Simulation summary

PBEsol gives a free-standing 2D crystal of NiO8Cl2 (strained +1% along both in-plane axes) a CBM depth below vacuum of 6.3 eV.